the (11-20) hexagonal ScIn2GaO6 surface (P-6m2) (6.9 Å slab) was studied in DFT-PBE, where its electron affinity equals 4.18 eV.
A two-dimensional structure of trigonal PbBr2 (P-3m1) (3 ML) was studied in rev-vdW-DF2, where its electron affinity equals 4.53 eV.
the (111) cubic C surface (Fd-3m) (hydrogen-terminated film, 16.4 Å thick) was studied in rev-vdW-DF2, where its electron affinity equals 1.37 eV.
Within HSE06@PBE, a two-dimensional structure of monoclinic Sn5ZnO6 (Pm) (layer number N = 1) (remark: doubtful) is found to have an electron affinity of 2.32 eV.
A two-dimensional structure of triclinic MoTe4Br (P-1) (2 ML) was studied in r²SCAN+D3(BJ), where its electron affinity equals 3.97 eV.
Within DFT (r2SCAN), the (11-20) surface of Cd2SeTe (P3m1) (4.4 Å film) is found to have an electron affinity of 3.39 eV.
Within HSE06@PBE, a (001) film of MgO (about 8 Å thick) is found to have an electron affinity of 1.28 eV.
Within vdW-DF-C09, a two-dimensional structure of BiAs2Sb3Se4Te5 (remark: doubtful) is found to have an electron affinity of 4.26 eV.
Within DFT-PBEsol, the (11-20) trigonal CuGaSSe surface (P3m1) (3.9 Å slab) is found to have an electron affinity of 3.69 eV.
the (100) orthorhombic In3Ga2P3As2 surface (Imm2) (6.2 Å slab) was studied in RPBE, where its electron affinity equals 4.43 eV.
The neutral V_{Ti} defect in a sheet of TiGaCl6 (32-atom host supercell) was studied in DFT (r2SCAN), where its electron affinity equals 5.80 eV.
A two-dimensional structure of 1T-SnSSe (3 ML) was studied in PBE0@PBE (remark: doubtful), where its electron affinity equals 5.26 eV.
Within r²SCAN+D4, the (11-20) surface of Al2NP (P3m1) (15.7 Å film) is found to have an electron affinity of 4.23 eV.
the (010) α-PbF2 surface (5.8 Å slab) was studied in PBE0@PBE, where its electron affinity equals 1.11 eV.
the (010) monoclinic InGa2AlP4 surface (Cm) (5.9 Å slab) was studied in DFT-PBEsol, where its electron affinity equals 4.54 eV.
A two-dimensional structure of hexagonal InTe (P-6m2) (2 ML) was studied in HSE06@PBE, where its electron affinity equals 3.79 eV.
Within PBE+D3(BJ), the (11-20) trigonal Cd2AsBr surface (P3m1) (8.3 Å slab) is found to have an electron affinity of 4.46 eV.
The (100) surface of PNbS4 (I-4) (8.4 Å film) was studied in DFT-PBEsol (remark: doubtful: the cells may differ in a second way, such as a distortion that only some of them made, so their differences needn't come from the stated change), where its electron affinity equals 5.34 eV.
The (110) surface of chalcopyrite BeSnAs2 (I-42d) (4.0 Å film) was studied in RPBE, where its electron affinity equals 4.05 eV.
The (11-20) surface of Mg3SSeTe (P3m1) (6.4 Å film) was studied in DFT-PBE, where its electron affinity equals 3.29 eV.
A two-dimensional structure of monoclinic SnGeS2Se2 (P2/m) (3 ML) was studied in r²SCAN+D3(BJ), where its electron affinity equals 5.60 eV.
A two-dimensional structure of monoclinic AlCl3 (C2/m) (2 ML) was studied in hybrid DFT (HSE06), where its electron affinity equals 2.02 eV.
Within DFT-PBE, the (001) surface of MgGeO3 (C2/m) (11.8 Å film) is found to have an electron affinity of 4.49 eV.
A sheet of TiSn2S6 (C2/m) (1 layer) was studied in DFT (r2SCAN), where its electron affinity equals 5.81 eV.
the (100) orthorhombic ordered InSe0.5S0.5 surface (Pmn2_1) (6.0 Å slab) was studied in HSE06@PBE, where its electron affinity equals 4.63 eV.
Within r²SCAN+rVV10, a sheet of Bi2InSbTe6 (Pm) (2 layers) (remark: doubtful) is found to have an electron affinity of 4.83 eV.
the (11-20) rhombohedral ordered InP0.8As0.2 surface (R3m) (6.4 Å slab) was studied in DFT (LDA), where its electron affinity equals 4.67 eV.
the (11-20) CuPt-ordered InP0.5As0.5 surface (10.6 Å slab) was studied in PBE+D4, where its electron affinity equals 4.07 eV.
Within DFT-PBEsol, the (010) orthorhombic SnHfS3 surface (Pnma) (3.7 Å slab) is found to have an electron affinity of 4.27 eV.
A (11-20) film of MgSe (about 8 Å thick, with Te for the outermost Se) was studied in DFT (r2SCAN), where its electron affinity equals 3.03 eV.
A two-dimensional structure of rhombohedral CdCl2 (R-3m) (layer number N = 1) was studied in vdW-DF-cx, where its electron affinity equals 3.72 eV.
the (100) tetragonal LiSbTe2 surface (P-42_1m) (14.6 Å slab) was studied in DFT-PBEsol, where its electron affinity equals 4.43 eV.